acid hydrolysis of the Si–O bond in the SiO2 cluster model Si(OH)F2-OSiH3 by aqueous H3O⁺, 3 further explicit waters, etchant at 1 mol/L, associative path | PBE0-D3(BJ)/SMD//B3LYP-D4 (remark: this method missed its lab check; the change with temperature is unreliable; probably too high, as the hydronium must stay beside the bond) | log10 of the Eyring rate per bond in s⁻¹ (80 °C, 1 mol/L of etchant) 0.5 | log10 of the Eyring rate per bond in s⁻¹ (160 °C, 1 mol/L of etchant) 0.8